HfO2(-111) (monoclinic, chlorinated surface, 9.2 Cl/nm²), ligand transfer Cl* + CF3COOH → CF3COO* + HCl, which hands CF3COO to a top Hf atom (originally bonded to 4 O and 3 Cl), 1.31 nm² cell | r2SCAN+rVV10 (remark: includes the strain of a crowded layer) | atomic charge of the reacting Cl atom at the transition state from Bader analysis: -0.58 e | atomic charge of the reacting H atom at the transition state from Bader analysis: 0.51 e
bare Ru(0001) surface, band of the bend of CH bonded to two C and Ru (the 6th highest in wavenumber of 6 such; 3 modes per cell) at the reacting site before the step C5H5* → C5H4* + H* (earlier: Cp is adsorbed alone), 1.0 nm² cell | rev-vdW-DF2 (remark: such values missed their lab check in r2SCAN+rVV10) | intensity-weighted band centre (harmonic): 735 cm⁻¹
amorphous InGaO_x (In/Ga = 1/1), O atom (bonded to 2 In and 1 Ga; 2.98 Å from the defect) at an O vacancy holding one H (charge -1; as H on metal; the missing O was bonded to 3 In and 1 Ga; nearest metals In at 1.6 Å, Ga at 1.7 Å, In at 2.4 Å, In at 2.4 Å and Ga at 3.6 Å) | r²SCAN (remark: not checked against measurements; a learned potential made the glass; metals trap two of the electrons, and in HSE06 such forms are almost never as stable as charge +1; without the cell's charged background, about 0.2 eV higher per unit of positive charge; with the core hole its sign may differ) | initial-state chemical shift of the O 1s binding energy from its mean in the defect-free film: -0.25 eV | defect-induced initial-state shift in the O 1s binding energy of the same atom: 0.11 eV
HfZrO4 [Pc], S on O's site, on the O site with 2 Hf + 1 Zr neighbours at a mean 2.11 Å, net spin 0 μB at charge +2 and 1 μB at charge +1, in a metastable form at charge +1 | r²SCAN (remark: one charge is never the lowest (negative U); this method missed its lab check) | (+2/+1) charge transition level above the VBM: 1.42 eV | (+2/+1) charge transition level below the CBM: 3.05 eV
cubic Cu [No. 225], free-standing 1.14 nm thick (110) film, 9 atomic layers, with 5.5 Cl atoms/nm² adsorbed in an ordered layer on the top face, 300 K, current along [001] | PBEsol on rescaled r2SCAN geometries (remark: not checked against measurements) | ballistic conductance normalised to width: 11.9 G₀/nm | specific ballistic conductance Gb/A: 0.810 ×10¹⁵ S/m² | ratio of ballistic conductance per cross-sectional area to that of the bulk: 0.725 | conductivity relative to bulk at the same constant relaxation time: 0.548 | fraction of the adsorbate-free film's ballistic conductance along the same lattice direction: 0.836
anatase O2Ti [No. 141], Y dopant on a Ti site (Y_{Ti}) | HSE | nearest-neighbor Y-O distance (charge state +2): 2.08 Å | off-center displacement of Y (charge state +2): 0.10 Å | nearest-neighbor Y-O distance (charge state +1): 2.13 Å | off-center displacement of Y (charge state +1): 0.13 Å
amorphous InGaO_x (In/Ga = 3/1), O atom (neighbours In at 2.06 Å (which has 6 O), In at 2.11 Å (6 O), In at 2.20 Å (6 O), In at 2.27 Å (5 O)), defect-free, quenched sample 5, 1 eV broadening, energy scale calibrated to ZnO's measured peak | r2SCAN with half a core hole (remark: such values missed their lab check; a learned potential made the glass) | O K-edge absorption onset at a cross section of 0.25 Mb: 531.89 eV | center of gravity of the O K-edge absorption from 528 to 548 eV: 538.55 eV | 1st peak energy in O K-XANES (of 3 peaks): 534.2 eV | O K-edge NEXAFS peak energy (2nd peak out of 3): 537.5 eV | O K-edge XANES peak position (peak 3 of 3): 542.1 eV
aqueous reaction of HF with B(OH)2-OSi(OH)3 (a model cluster for borosilicate glass) that breaks the B–O bond, 2 further explicit waters, etchant at 1 mol/L, associative path | B3LYP-D4/C-PCM (remark: this method missed its lab check) | increase in Gibbs energy at 25 °C across the pair of points setting the barrier in ωB97M-V: 54.5 kJ mol⁻¹
CHCCHCHCO* dissociation into CHCHCCH* and CO* on Ir(100) | harmonic transition-state theory on rev-vdW-DF2 (remark: this method missed its lab check on barriers) | log10 of the forward rate constant in s⁻¹ at 200 °C: 9.8 | log10 of the forward rate constant in s⁻¹ at 300 °C: 10.4 | log10 of the forward rate constant in s⁻¹ at 400 °C: 10.8 | 300 °C reverse rate constant per site at unit coverages, log10(k/s⁻¹): 1.5
α-cristobalite SiO2(101) with 4.9 single silanols per nm², Si atom (in C4H13N2O3Si; bonded to O and 2 N, and to O of the surface) of the adsorbed product of the step O-SiH(NMe2)2* + O3 → O-Si(NMe2)2(OOOH)* (earlier: SiH(NMe2)3 binds at O-H and loses NMe2 as HNMe2), coverage 0.61 per nm² | PBEsol ΔSCF on r2SCAN+rVV10 geometries (remark: not checked against measurements; the product may have lower forms) | Si 2p3/2 CLS vs. Si bonded to H and 3 N in gas-phase SiH(NMe2)3: 1.50 eV
a-Ta2O5 surface with OH coverage of 4.7 nm⁻², etch step *Ta + *OH + HCl(g) + H2O(g) → *Ta-Cl + H2O(g) + H2O(g) (HCl turning OH into H2O, with H2O as the proton's relay), at a site with one Ta that starts bonded to O at 1.90, O at 1.90, O at 1.90, O at 2.04, O at 2.09 and O at 2.10 Å, 1.27 nm² cell | rev-vdW-DF2//r2SCAN+rVV10 (remark: not checked against measurements; a better way to the gas may need less; one patch of a glass that a learned potential made; the surface is metastable, as it has a lower form) | energy change on desorption of both gaseous product molecules: 1.76 eV
GaN with dual cation substitution by Mg (8.33%) and Si (8.33%) in the layered-hexagonal (h-BN-type) phase, layers held planar, clamped to the wurtzite phase's (0001) plane at 0% biaxial strain, one quasi-random Ga40Mg4Si4N48 cell | GGA-PBEsol (remark: not checked against measurements) | cell parameter a: 3.176 Å | c lattice parameter: 4.966 Å
C-decorated Σ17 [001](530) symmetric tilt GB of bcc-W, interstitial, 3.42 solute atoms per nm² | PBEsol + Landauer transport (remark: the same calculation in r2SCAN missed its lab check on pure metals' clean boundaries; the solute changed the boundary's structure; may not be converged) | impurity-induced excess boundary resistance (resistance × area): -0.19 fΩ m² | specific resistance: 1.20 fΩ m² | mean electron reflection probability: 52.6 % | area-normalized Landauer conductance: 0.4373 ×10¹⁵ S/m²
monocation [V(C4H4O6)(H2O)4]⁺ in water solution, octahedral, triplet, ligand bound by 1 alcohol O and 1 carboxyl O, protonated at alcohol O and carboxyl O; ligand, in any protonation state: L-tartrate | ωB97M-V/SMD//B3LYP-D4 with 12 explicit outer waters | total IAO charge on the outer water molecules: 0.38 e
cubic CTi [No. 225], Ar trapped at a vacancy of C, Ar next to 6 Ti and 12 C, including the vacancy's formation, Ar taken from Ar gas, removed C referred to the pure element | r²SCAN (remark: not checked against measurements) | E_sol (no ZPE): 6.21 eV | ZPE-corrected solution energy: 6.27 eV
amorphous Ga-Zn oxide (Ga:Zn = 1:5), O atom (bonded to 1 Ga and 3 Zn; 3.15 Å from the defect) at interstitial H (charge +1; as a hydroxyl; nearest metals Zn at 2.4 Å, Zn at 2.5 Å, Zn at 2.5 Å, Zn at 2.6 Å and Zn at 2.8 Å) | r²SCAN (remark: such values missed their lab check; a learned potential made the glass; includes a lasting rearrangement of the glass) | ¹⁷O quadrupole coupling constant (C_Q): 3.73 MHz | η (EFG): 0.65